Computed values

| crystal | symmetry | functional | result |
|---|---|---|---|
| Au1 Hg1 Se1 | C2/m, No. 12 | r2SCAN+rVV10 | hole mass (along b) 0.17 m_e; hole mass (at 2° from a) 0.35 m_e; hole mass (at 2° from the normal to the ab plane) 12 m_e |
| Cs2 Sb2 Sn1 | Ibam, No. 72 | r2SCAN+rVV10 | hole mass (along c) 0.61 m_e; hole mass (along b) 1.1 m_e; hole mass (along a) 1.4 m_e |
| K2Tl2ZnF6 | C2/m | r2SCAN | hole mass (at 7° from the normal to the bc plane) 1.6 m_e; hole mass (along b) 2.1 m_e; hole mass (at 7° from c) 10 m_e |
| Ag3TiF7 | R3m | r2SCAN | hole mass (in the ab plane) 12 m_e; hole mass (along c) 10 m_e |
| PbHClF2 | P21/m | r2SCAN | hole mass (along a) 1.1 m_e; hole mass (along b) 5.6 m_e; hole mass (normal to the ab plane) 19 m_e |
| Cl5 Co1 K1 Mg1 | C2/c, No. 15 | r2SCAN+U+rVV10 | hole mass (along b) 14 m_e; hole mass (at 7° from a) 16 m_e; hole mass (at 7° from the normal to the ab plane) 21 m_e |
| Ag1 At5 Na4 | R-3m, No. 166 | r2SCAN+rVV10 | hole mass (in the ab plane) 1.3 m_e |
| Cl5 Fr3 Mn1 | I4/mcm, No. 140 | r2SCAN+U+rVV10 | hole mass (in the ab plane) 2.6 m_e; hole mass (along c) 9.8 m_e |
| As2 Mg4 P1 Rb1 | P4/mmm, No. 123 | r2SCAN+rVV10 | hole mass (in the ab plane) 1.2 m_e; hole mass (along c) 0.54 m_e |
| As2 Ba1 O6 | P-31m, No. 162 | r2SCAN | hole mass (in the ab plane) 4.4 m_e; hole mass (along c) 4.4 m_e |
| Cs1 O4 Ta1 Tl2 | Imm2, No. 44 | r2SCAN | hole mass (along b) 0.92 m_e; hole mass (along a) 3.3 m_e; hole mass (along c) 5.6 m_e |
| Ba6Sc2Al4O15 | P2/c | r2SCAN | hole mass (at 8° from the normal to the ab plane) 2.4 m_e; hole mass (at 8° from a) 2.6 m_e; hole mass (along b) 12 m_e |
| As1 At1 Zn2 | I-42d, No. 122 | r2SCAN+rVV10 | hole mass (in the ab plane) 0.48 m_e; hole mass (along c) 0.64 m_e |
| Br7 Ca1 Na5 | Cmcm, No. 63 | r2SCAN+rVV10 | hole mass (along c) 1.7 m_e; hole mass (along b) 3.0 m_e; hole mass (along a) 3.6 m_e |
| Cl6 I1 Os1 | C2/m, No. 12 | r2SCAN+rVV10 | hole mass (at 11° from c) 1.1 m_e; hole mass (along b) 1.5 m_e; hole mass (at 11° from the normal to the bc plane) 1.7 m_e |
| Br2 F2 Ge1 Tl2 | I4/mmm, No. 139 | r2SCAN | hole mass (in the ab plane) 0.45 m_e; hole mass (along c) 35 m_e |
| Cl7 K3 Ni2 | I4/mmm, No. 139 | r2SCAN+U | hole mass (in the ab plane) 4.2 m_e; hole mass (along c) 8.8 m_e |
| wurtzite lithium chloride | - | r2SCAN | hole mass (in the ab plane) 4.4 m_e; hole mass (along c) 1.1 m_e |
| K3 O6 Pu1 Rb2 | C2/m, No. 12 | r2SCAN | hole mass (along b) 7.2 m_e; hole mass (at 8° from a) 7.5 m_e; hole mass (at 8° from the normal to the ab plane) 23 m_e |
| Hf1 Mg2 N4 Sn1 | P2/m, No. 10 | r2SCAN | hole mass (at 8° from [101]) 0.66 m_e; hole mass (along b) 1.1 m_e; hole mass (at 7° from [10−1]) 1.9 m_e |
| O3 Sb1 Sc1 | R3m, No. 160 | r2SCAN | hole mass (in the ab plane) 1.6 m_e; hole mass (along c) 12 m_e |
| CsRe3O6F10 | P-1 | r2SCAN | hole mass (at 9° from c) 33 m_e |
| Li2 Np2 S6 V1 | C2/m, No. 12 | r2SCAN | hole mass (along b) 4.0 m_e; hole mass (at 14° from [10−1]) 4.4 m_e; hole mass (at 16° from [101]) 12 m_e |
| Au1 I2 K3 | Immm, No. 71 | r2SCAN+rVV10 | hole mass (along a) 2.9 m_e; hole mass (along b) 19 m_e |